formula & space group & system & method & remark & result \\
\hline
(11-20)-oriented NbZr2CN2 surface & No. 164 & 9.6 Å film & HSE06 & doubtful: it includes the strain energy of another functional's geometry & surface formation energy 2.71 J/m^2 \\
SnLa5Ge2 & No. 69 & point defect v_La^{0} (14-fold site), 32-atom cell, from the pure elements & r²SCAN+SOC & - & formation energy 1.26 eV \\
chalcopyrite SnCdAs2 & - & point defect Ru_Cd, 1 in 8 & r²SCAN & doubtful: the k-mesh, or the interpolation on it, may be too coarse & lattice parameter a 6.154 Å; lattice parameter c 11.81 Å \\
ZrSe & No. 109 & - & mTASK & doubtful & k (589 nm) 2.402 \\